DFT (PBEsol) predicts that orthorhombic ferrous sulphate (FeSO4) (No. 63) (keeping the FeSeO4 lattice) has a net moment of 0.56 μB per atom.

DFT-LDA gives ScGe2SbSe5 (P3m1) a mean electron mass of 0.60 electron masses.

PW91 predicts that hexagonal As1 Ca1 In2 P1 (No. 186) (remark: doubtful: the gap is so narrow that the bands may be crossed or inverted) has a calculated smallest direct gap of 0.113 eV.

DFT (PBEsol) predicts that monoclinic Nb2TiCrN4 (niobium titanium chromium nitride) (No. 10) has a density of states within about 0.4 eV of the Fermi level of 0.546 states/eV per atom and a largest spin moment on one atom of 2.299 μB.

MACE-MPA-0 (machine-learned potential) gives monoclinic FeCoW2O8 (iron cobalt tungsten oxide) (No. 3) (+3% (001) biaxial strain, out-of-plane dimension fixed) an energy relative to the unstrained cell of 17.73 meV/atom and a mean in-plane stress, positive in tension of 7.369 GPa.

DFT (PBEsol) gives a freestanding sheet of Ga2 Se1 Te2 a density of states within about 0.2 eV of the Fermi level of 0.368 states/eV per atom.

PET-MAD-S 1.6 (machine-learned potential) predicts that orthorhombic CdCuZnTe3 (cadmium copper zinc telluride) (No. 44) has a volume of 29.3 Å³ per atom.

PET-MAD-S 1.6 (machine-learned potential) predicts that rhombohedral Ga2Al3As5 (gallium aluminum arsenide) (No. 160) has a lowest optical phonon at the zone centre (negative if imaginary) of 45.23 cm⁻¹.